Calculated properties

PBE+U run on Ag1 Ca1 F6 Ni1 in P-31c finished: lattice constant a = 5.522 Å, lattice constant c = 9.739 Å